crystal, space group, case, theory, remark, result
lanthanum aluminium oxide, #140, n-type carriers, r2SCAN with spin–orbit coupling, -, "Seebeck coefficient (1e+18 cm⁻³ doping, 300 K) -421 μV/K; Seebeck coefficient (1e+19 cm⁻³ doping, 300 K) -230 μV/K; Seebeck coefficient (1e+20 cm⁻³ doping, 300 K) -78 μV/K; Seebeck coefficient (1e+21 cm⁻³ doping, 300 K) -22 μV/K"
barium hexafluorostannate, #148, n-type carriers, r2SCAN with spin–orbit coupling, -, "Seebeck coefficient (1e+18 cm⁻³ doping, 300 K) -437 μV/K; Seebeck coefficient (1e+19 cm⁻³ doping, 300 K) -244 μV/K; Seebeck coefficient (1e+20 cm⁻³ doping, 300 K) -86 μV/K; Seebeck coefficient (1e+21 cm⁻³ doping, 300 K) -20 μV/K"
AgGaTeSe, I212121, holes, r2SCAN with spin–orbit coupling, "The undoped crystal's own electrons and holes change the coefficient by 10 μV/K or more up to 10¹⁸ per cm³ at 900 K, and the second set's often at heavier doping and lower temperature too. Those values hang on the gap, and on giving electrons and holes the same relaxation time. r2SCAN usually makes a gap too narrow. HSE06 gives these bands a gap of 1.18 eV", "Seebeck coefficient (1e+18 cm⁻³ doping, 300 K) 414 μV/K; Seebeck coefficient (1e+19 cm⁻³ doping, 300 K) 240 μV/K; Seebeck coefficient (1e+20 cm⁻³ doping, 300 K) 121 μV/K; Seebeck coefficient (1e+21 cm⁻³ doping, 300 K) 46 μV/K"
YSi3N5, P212121, holes, HSE06 with spin–orbit coupling, -, "Seebeck coefficient (1e+18 cm⁻³ doping, 300 K) 717 μV/K; Seebeck coefficient (1e+19 cm⁻³ doping, 300 K) 519 μV/K; Seebeck coefficient (1e+20 cm⁻³ doping, 300 K) 321 μV/K; Seebeck coefficient (1e+21 cm⁻³ doping, 300 K) 129 μV/K"
thallium(I) hexafluoroantimonate, #166, valence-band holes, r2SCAN with spin–orbit coupling, -, "Seebeck coefficient (1e+18 cm⁻³ doping, 300 K) 763 μV/K; Seebeck coefficient (1e+19 cm⁻³ doping, 300 K) 565 μV/K; Seebeck coefficient (1e+20 cm⁻³ doping, 300 K) 366 μV/K; Seebeck coefficient (1e+21 cm⁻³ doping, 300 K) 167 μV/K"
TaNdNaKO5, #129, n-type carriers, r2SCAN with spin–orbit coupling, -, "Seebeck coefficient (1e+18 cm⁻³ doping, 300 K) -488 μV/K; Seebeck coefficient (1e+19 cm⁻³ doping, 300 K) -292 μV/K; Seebeck coefficient (1e+20 cm⁻³ doping, 300 K) -119 μV/K; Seebeck coefficient (1e+21 cm⁻³ doping, 300 K) -23 μV/K"
BiKCs2F6, #225, valence-band holes, r2SCAN with spin–orbit coupling, -, "Seebeck coefficient (1e+18 cm⁻³ doping, 300 K) 732 μV/K; Seebeck coefficient (1e+19 cm⁻³ doping, 300 K) 534 μV/K; Seebeck coefficient (1e+20 cm⁻³ doping, 300 K) 336 μV/K; Seebeck coefficient (1e+21 cm⁻³ doping, 300 K) 146 μV/K"
HgRb2O2, #139, valence-band holes, r2SCAN with spin–orbit coupling, -, "Seebeck coefficient (1e+18 cm⁻³ doping, 300 K) 662 μV/K; Seebeck coefficient (1e+19 cm⁻³ doping, 300 K) 465 μV/K; Seebeck coefficient (1e+20 cm⁻³ doping, 300 K) 277 μV/K; Seebeck coefficient (1e+21 cm⁻³ doping, 300 K) 146 μV/K"
Li8SiO6, P63cm, electrons, r2SCAN with spin–orbit coupling, -, "Seebeck coefficient (1e+18 cm⁻³ doping, 300 K) -434 μV/K; Seebeck coefficient (1e+19 cm⁻³ doping, 300 K) -240 μV/K; Seebeck coefficient (1e+20 cm⁻³ doping, 300 K) -85 μV/K"
BaS, Pm-3m, holes, HSE06 with spin–orbit coupling, -, "Seebeck coefficient (1e+18 cm⁻³ doping, 300 K) 584 μV/K; Seebeck coefficient (1e+19 cm⁻³ doping, 300 K) 387 μV/K; Seebeck coefficient (1e+20 cm⁻³ doping, 300 K) 200 μV/K; Seebeck coefficient (1e+21 cm⁻³ doping, 300 K) 71 μV/K"
Bi2Ca2Sr2S, #139, valence-band holes, r2SCAN with spin–orbit coupling, "The undoped crystal's own electrons and holes change the coefficient by 10 μV/K or more up to 10¹⁸ per cm³ at 900 K, and the second set's often at heavier doping and lower temperature too. Those values hang on the gap, and on giving electrons and holes the same relaxation time. r2SCAN usually makes a gap too narrow", "Seebeck coefficient (1e+18 cm⁻³ doping, 300 K) 339 μV/K; Seebeck coefficient (1e+19 cm⁻³ doping, 300 K) 168 μV/K; Seebeck coefficient (1e+20 cm⁻³ doping, 300 K) 76 μV/K"
BiSbTe, #62, n-type carriers, r2SCAN with spin–orbit coupling, "The undoped crystal's own electrons and holes change the coefficient by 10 μV/K or more up to 10²⁰ per cm³ at 300 K, up to 10²⁰ at 600 K and up to 10²⁰ at 900 K, and the second set's often at heavier doping and lower temperature too. Those values hang on the overlap, and on giving electrons and holes the same relaxation time. r2SCAN can close a real gap. HSE06 gives these bands no gap", "Seebeck coefficient (1e+18 cm⁻³ doping, 300 K) -6 μV/K; Seebeck coefficient (1e+19 cm⁻³ doping, 300 K) -11 μV/K; Seebeck coefficient (1e+20 cm⁻³ doping, 300 K) -45 μV/K; Seebeck coefficient (1e+21 cm⁻³ doping, 300 K) -37 μV/K"
ZrCuSiAs-type ZnLaAsO, -, valence-band holes, HSE06 with spin–orbit coupling, -, "Seebeck coefficient (1e+18 cm⁻³ doping, 300 K) 449 μV/K; Seebeck coefficient (1e+19 cm⁻³ doping, 300 K) 262 μV/K; Seebeck coefficient (1e+20 cm⁻³ doping, 300 K) 129 μV/K; Seebeck coefficient (1e+21 cm⁻³ doping, 300 K) 42 μV/K"
Ge, P43212, electrons, r2SCAN with spin–orbit coupling, "The undoped crystal's own electrons and holes change the coefficient by 10 μV/K or more up to 10¹⁸ per cm³ at 900 K, and the second set's often at heavier doping and lower temperature too. Those values hang on the gap, and on giving electrons and holes the same relaxation time. r2SCAN usually makes a gap too narrow. HSE06 gives these bands a gap of 0.93 eV", "Seebeck coefficient (1e+18 cm⁻³ doping, 300 K) -330 μV/K; Seebeck coefficient (1e+19 cm⁻³ doping, 300 K) -151 μV/K; Seebeck coefficient (1e+20 cm⁻³ doping, 300 K) -63 μV/K; Seebeck coefficient (1e+21 cm⁻³ doping, 300 K) -62 μV/K"
T2-MgAl2C2, P-3m1, holes, HSE06 with spin–orbit coupling, -, "Seebeck coefficient (1e+18 cm⁻³ doping, 300 K) 604 μV/K; Seebeck coefficient (1e+19 cm⁻³ doping, 300 K) 406 μV/K; Seebeck coefficient (1e+20 cm⁻³ doping, 300 K) 209 μV/K; Seebeck coefficient (1e+21 cm⁻³ doping, 300 K) 43 μV/K"
LuYO2(O2), Cm, holes, r2SCAN with spin–orbit coupling, -, "Seebeck coefficient (1e+18 cm⁻³ doping, 300 K) 657 μV/K; Seebeck coefficient (1e+19 cm⁻³ doping, 300 K) 460 μV/K; Seebeck coefficient (1e+20 cm⁻³ doping, 300 K) 267 μV/K; Seebeck coefficient (1e+21 cm⁻³ doping, 300 K) 122 μV/K"
anticotunnite dilithium oxide, -, valence-band holes, r2SCAN with spin–orbit coupling, -, "Seebeck coefficient (1e+18 cm⁻³ doping, 300 K) 676 μV/K; Seebeck coefficient (1e+19 cm⁻³ doping, 300 K) 479 μV/K; Seebeck coefficient (1e+20 cm⁻³ doping, 300 K) 291 μV/K; Seebeck coefficient (1e+21 cm⁻³ doping, 300 K) 133 μV/K"
PbPtF6, R-3m, holes, r2SCAN with spin–orbit coupling, -, "Seebeck coefficient (1e+18 cm⁻³ doping, 300 K) 750 μV/K; Seebeck coefficient (1e+19 cm⁻³ doping, 300 K) 552 μV/K; Seebeck coefficient (1e+20 cm⁻³ doping, 300 K) 354 μV/K; Seebeck coefficient (1e+21 cm⁻³ doping, 300 K) 157 μV/K"
rubidium beryllium borate fluoride, #167, n-type carriers, r2SCAN with spin–orbit coupling, -, "Seebeck coefficient (1e+18 cm⁻³ doping, 300 K) -417 μV/K; Seebeck coefficient (1e+19 cm⁻³ doping, 300 K) -225 μV/K; Seebeck coefficient (1e+20 cm⁻³ doping, 300 K) -74 μV/K"
Ag2CrO4, Fd-3m, holes, r2SCAN with spin–orbit coupling, "The undoped crystal's own electrons and holes change the coefficient by 10 μV/K or more up to 10¹⁸ per cm³ at 900 K, and the second set's often at heavier doping and lower temperature too. Those values hang on the gap, and on giving electrons and holes the same relaxation time. r2SCAN usually makes a gap too narrow. HSE06 gives these bands a gap of 2.42 eV", "Seebeck coefficient (1e+18 cm⁻³ doping, 300 K) 598 μV/K; Seebeck coefficient (1e+19 cm⁻³ doping, 300 K) 402 μV/K; Seebeck coefficient (1e+20 cm⁻³ doping, 300 K) 228 μV/K; Seebeck coefficient (1e+21 cm⁻³ doping, 300 K) 113 μV/K"
ordered Mg0.25Cd0.75O, #65, valence-band holes, HSE06 with spin–orbit coupling, -, "Seebeck coefficient (1e+18 cm⁻³ doping, 300 K) 662 μV/K; Seebeck coefficient (1e+19 cm⁻³ doping, 300 K) 466 μV/K; Seebeck coefficient (1e+20 cm⁻³ doping, 300 K) 280 μV/K; Seebeck coefficient (1e+21 cm⁻³ doping, 300 K) 128 μV/K"
IrDySi3, #107, valence-band holes, r2SCAN with spin–orbit coupling, "The undoped crystal's own electrons and holes change the coefficient by 10 μV/K or more up to 10²¹ per cm³ at 300 K, up to 10²¹ at 600 K and up to 10²¹ at 900 K, and the second set's often at heavier doping and lower temperature too. Those values hang on the overlap, and on giving electrons and holes the same relaxation time. In the DFT code and without spin-orbit coupling, HSE06 gives these bands no gap", "Seebeck coefficient (1e+18 cm⁻³ doping, 300 K) 2 μV/K; Seebeck coefficient (1e+19 cm⁻³ doping, 300 K) 2 μV/K; Seebeck coefficient (1e+20 cm⁻³ doping, 300 K) 2 μV/K; Seebeck coefficient (1e+21 cm⁻³ doping, 300 K) 3 μV/K"
GaSr2SbO6, #87, n-type carriers, r2SCAN with spin–orbit coupling, -, "Seebeck coefficient (1e+18 cm⁻³ doping, 300 K) -339 μV/K; Seebeck coefficient (1e+19 cm⁻³ doping, 300 K) -156 μV/K; Seebeck coefficient (1e+20 cm⁻³ doping, 300 K) -43 μV/K"
RhKCs2F6, #225, n-type carriers, r2SCAN with spin–orbit coupling, -, "Seebeck coefficient (1e+18 cm⁻³ doping, 300 K) -727 μV/K; Seebeck coefficient (1e+19 cm⁻³ doping, 300 K) -529 μV/K; Seebeck coefficient (1e+20 cm⁻³ doping, 300 K) -332 μV/K; Seebeck coefficient (1e+21 cm⁻³ doping, 300 K) -141 μV/K"
CdAg2SiTeS3, #8, valence-band holes, HSE06 with spin–orbit coupling, -, "Seebeck coefficient (1e+18 cm⁻³ doping, 300 K) 567 μV/K; Seebeck coefficient (1e+19 cm⁻³ doping, 300 K) 370 μV/K; Seebeck coefficient (1e+20 cm⁻³ doping, 300 K) 186 μV/K; Seebeck coefficient (1e+21 cm⁻³ doping, 300 K) 53 μV/K"
SnPtO4, #109, n-type carriers, r2SCAN with spin–orbit coupling, "The undoped crystal's own electrons and holes change the coefficient by 10 μV/K or more up to 10¹⁸ per cm³ at 900 K, and the second set's often at heavier doping and lower temperature too. Those values hang on the gap, and on giving electrons and holes the same relaxation time. r2SCAN usually makes a gap too narrow. HSE06 gives these bands a gap of 2.63 eV", "Seebeck coefficient (1e+18 cm⁻³ doping, 300 K) -483 μV/K; Seebeck coefficient (1e+19 cm⁻³ doping, 300 K) -288 μV/K; Seebeck coefficient (1e+20 cm⁻³ doping, 300 K) -122 μV/K; Seebeck coefficient (1e+21 cm⁻³ doping, 300 K) -68 μV/K"
lanthanum disulphide, #62, valence-band holes, HSE06 with spin–orbit coupling, -, "Seebeck coefficient (1e+18 cm⁻³ doping, 300 K) 593 μV/K; Seebeck coefficient (1e+19 cm⁻³ doping, 300 K) 395 μV/K; Seebeck coefficient (1e+20 cm⁻³ doping, 300 K) 198 μV/K; Seebeck coefficient (1e+21 cm⁻³ doping, 300 K) 44 μV/K"
SnAu2Cs2S4, #70, valence-band holes, r2SCAN with spin–orbit coupling, -, "Seebeck coefficient (1e+18 cm⁻³ doping, 300 K) 674 μV/K; Seebeck coefficient (1e+19 cm⁻³ doping, 300 K) 476 μV/K; Seebeck coefficient (1e+20 cm⁻³ doping, 300 K) 281 μV/K; Seebeck coefficient (1e+21 cm⁻³ doping, 300 K) 104 μV/K"
rock-salt lead polonide, -, n-type carriers, r2SCAN with spin–orbit coupling, "The undoped crystal's own electrons and holes change the coefficient by 10 μV/K or more up to 10²⁰ per cm³ at 300 K, up to 10²⁰ at 600 K and up to 10²⁰ at 900 K, and the second set's often at heavier doping and lower temperature too. Those values, of which some even have their sign reversed, hang on the overlap, and on giving electrons and holes the same relaxation time. r2SCAN can close a real gap. HSE06 gives these bands no gap", "Seebeck coefficient (1e+18 cm⁻³ doping, 300 K) 60 μV/K; Seebeck coefficient (1e+19 cm⁻³ doping, 300 K) 30 μV/K; Seebeck coefficient (1e+20 cm⁻³ doping, 300 K) -83 μV/K; Seebeck coefficient (1e+21 cm⁻³ doping, 300 K) -31 μV/K"
Mg3LaAs3, #194, n-type carriers, r2SCAN with spin–orbit coupling, "The undoped crystal's own electrons and holes change the coefficient by 10 μV/K or more up to 10¹⁸ per cm³ at 900 K, and the second set's often at heavier doping and lower temperature too. Those values hang on the gap, and on giving electrons and holes the same relaxation time. r2SCAN usually makes a gap too narrow. HSE06 gives these bands a gap of 1.20 eV", "Seebeck coefficient (1e+18 cm⁻³ doping, 300 K) -538 μV/K; Seebeck coefficient (1e+19 cm⁻³ doping, 300 K) -341 μV/K; Seebeck coefficient (1e+20 cm⁻³ doping, 300 K) -161 μV/K; Seebeck coefficient (1e+21 cm⁻³ doping, 300 K) -43 μV/K"
B20 rhodium monosilicide, #198, n-type carriers, HSE06 with spin–orbit coupling, -, "Seebeck coefficient (1e+18 cm⁻³ doping, 300 K) 9 μV/K; Seebeck coefficient (1e+19 cm⁻³ doping, 300 K) 9 μV/K; Seebeck coefficient (1e+20 cm⁻³ doping, 300 K) 6 μV/K; Seebeck coefficient (1e+21 cm⁻³ doping, 300 K) -20 μV/K"
calcium selenite, #14, valence-band holes, r2SCAN with spin–orbit coupling, -, "Seebeck coefficient (1e+18 cm⁻³ doping, 300 K) 760 μV/K; Seebeck coefficient (1e+19 cm⁻³ doping, 300 K) 562 μV/K; Seebeck coefficient (1e+20 cm⁻³ doping, 300 K) 364 μV/K; Seebeck coefficient (1e+21 cm⁻³ doping, 300 K) 172 μV/K"